Simulation summary

[optB86b-vdW] CdGeSe3 (R3m, rhombohedral), free-standing 2D crystal, 2 layers: DOS near E_F (about ±0.2 eV) = 0.588 states/eV per atom
[DFT-LDA] SnGe3Se2Te2(010) surface (Cm, monoclinic), 4.1 Å film (remark: doubtful: it includes the strain energy of another functional's geometry): E_surf = 0.33 J m⁻²
[r2SCAN meta-GGA] boron nitride (BN), silicon-on-boron substitution (Si_B) in a sheet, 1 in 16: substitutional energy = 3.01 eV
[SevenNet-l3i5+D3(BJ) (machine-learned potential)] LaScNb2O8 (I-4, tetragonal): formation energy per atom = -3.03 eV per atom
[DFT (PBE)] TiNbO4 (P21/c), (001) surface, 10.2 Å film: average distance from each atom to its closest neighbor = 1.913 Å, distance between the top and bottom atomic planes of the slab = 9.102 Å, minimum interatomic distance = 1.830 Å
[MACE-MPA-0 (machine-learned potential)] cadmium selenate (CdSeO4) (Cmcm, orthorhombic): formation energy per atom = -1.03 eV per atom; vs observed: CdSeO4 (phase not stated): formation enthalpy -633 kJ/mol, or -1.093 eV/atom (single crystal, 298 K)
[DFT (PBEsol)] hcp cobalt(0001) surface, 4.0 Å film: DOS near E_F (about ±0.2 eV) = 0.768 states/eV per atom, electron spin polarization in an energy window around E_F = -58.05 %, largest single-site spin moment (m_max) = 1.657 μB
[DFT (PBE)] cubic Laves phase NaAu2, gallium-on-gold substitution (Ga_Au), 1 in 16 (remark: doubtful: the k-mesh, or the interpolation on it, may be too coarse): DOS near E_F (about ±0.4 eV) = 0.278 states/eV per atom